At the HSE06 level, V_Si near the nitrided SiO<sub>2</sub>/4H-SiC interface on the polar faces (6.4 Å into the 4H-SiC from interface 2, the C face, (000-1), of 4H-SiC against nitrided SiO2, at a site bonded to 4 C) (remark: one site in one model; one charge is only metastable; this method missed its lab check) shows an E(-3/-4) − E<sub>V</sub> in terms of the 4H-SiC valence band edge of 3.16 eV, an ε(-3/-4) relative to the conduction band minimum of 4H-SiC, measured downward of -0.03 eV, an ε(-3/-4) − E<sub>VBM</sub>, a-SiO<sub>2</sub> of 5.51 eV and a conduction band minimum of amorphous SiO<sub>2</sub> minus the (-3/-4) charge transition level of 1.97 eV.